crystal, symmetry, system, observed, functional, remark, result
Ba2RuSnO6, No. 123, under uniaxial strain of +2% in the [100] direction, -, GGA-PBE, -, "density of states within about 0.2 eV of the Fermi level 0.325 states/eV per atom; spin polarisation near the Fermi level -56.02 %; largest spin moment on one atom 1.490 μB; energy relative to the unstrained cell 3.586 meV/atom; uniaxial stress, positive in tension 4.153 GPa"
Cu3S4, No. 227, -, -, MACE-MPA-0 (machine-learned potential), -, formation energy -0.01 eV per atom
ordered Ga0.75Al0.25Sb, No. 156, -, -, PET-MAD-S 1.6 (machine-learned potential), -, volume 29.1 Å³ per atom
rock salt TiN, No. 225, under uniaxial strain of -0.8% in the [111] direction, -, MEAM (force field), -, "energy relative to the unstrained cell 0.728 meV/atom; uniaxial stress, positive in tension -3.036 GPa"
ordered Mg0.5Cd0.25Zn0.25O, No. 99, -, -, r²SCAN, doubtful: it includes the strain energy of another functional's geometry, formation energy -2.08 eV per atom
CoCuCr4O8, No. 216, -, -, RPBE, not the ground state, largest spin moment on one atom 2.766 μB
NiCu3, No. 65, -, -, MACE-MPA-0 (machine-learned potential), -, formation energy 0.01 eV per atom
ordered SnSr0.5Ca0.5Hf2O6, No. 139, -, -, LDA, -, density 7.794 g/cm³; mean distance to the nearest neighbour 2.158 Å; lattice constant a 5.773 Å; lattice constant c 16.25 Å; mean distance from the Hf site to its 6 nearest neighbours 2.042 Å
AuYH4, No. 65, -, -, GGA-PBE, -, theoretical band gap 0.00 eV
AlSb, R-3m, at 2 GPa, -, r²SCAN, -, lowest optical phonon at the zone centre (negative if imaginary) 62.49 cm⁻¹
MgCuZnO3, No. 8, under 8 GPa, -, GGA-PBEsol, -, volume 10.1 Å³ per atom
LiOsCa2O6, No. 225, -, -, GGA-PBE, -, lattice constant a 7.732 Å; density 5.364 g/cm³; mean distance to the nearest neighbour 2.068 Å
CsCl-type RbCl, -, "(111)-plane biaxial strain: +3%, cell clamped out of plane", unstrained RbCl (Fm-3m): static permittivity 5 (at 2 MHz), GGA-PBE, -, static dielectric constant 12.9
wurtzite BAs, -, (0001)-plane biaxial strain: +1%, "unstrained BAs (zincblende, F-43m): refractive index 3.04 (at 908 nm)", GGA-PBE, -, lowest optical phonon at the zone centre (negative if imaginary) 132.2 cm⁻¹; mean electronic relative permittivity 9.747; long-wavelength refractive index (mean over directions) 3.122
GaAl2PAs2, P3m1, -0.75% uniaxial strain along [0001], -, PBEsol+D3, -, electron effective mass 0.33 electron masses
In6VGe2O9, No. 139, -, -, PBE+U, -, formation energy -1.50 eV per atom
K2Hg2BiSb, No. 187, under 2 GPa, -, MACE-MPA-0+D3(BJ) (machine-learned potential), doubtful: it relaxed to a cell whose proportions differ from the given one's by over 8%, volume 30.1 Å³ per atom
ordered AlAs0.5Sb0.5, No. 115, -, -, PET-MAD-S 1.6 (machine-learned potential), -, shear modulus (Hill average) 33.32 GPa; Young's modulus (Hill average) 83.91 GPa; elastic constant C11 107.9 GPa; elastic constant C12 22.62 GPa; elastic constant C13 43.08 GPa; elastic constant C33 89.28 GPa
Fe13Sn3, No. 221, under 2.5 GPa, -, GGA-PBE, -, density of states within about 0.4 eV of the Fermi level 0.889 states/eV per atom; spin polarisation near the Fermi level -21.30 %; largest spin moment on one atom 2.533 μB
Pt2Si3, No. 194, (0001)-plane biaxial strain: -1.5%, -, LAK, -, density of states within about 0.2 eV of the Fermi level 0.250 states/eV per atom
Hf3GeO8, No. 47, -, -, r²SCAN, -, electron effective mass 0.37 electron masses
PbBi, No. 123, -, -, GGA-PBE, "doubtful: the k-mesh, or the interpolation on it, may be too coarse", lattice constant a 3.534 Å; lattice constant c 5.173 Å; mean distance to the nearest neighbour 3.534 Å; shortest distance from Pb to its first shell of neighbours 3.534 Å; longest distance from Pb to its first shell of neighbours 3.597 Å
MoTe2, -, freestanding sheet, -, Stillinger-Weber (force field), without LO-TO splitting, highest zone-center phonon 331 cm⁻¹
HfTiTaN3, No. 156, -, -, LDA, -, density of states within about 0.2 eV of the Fermi level 0.367 states/eV per atom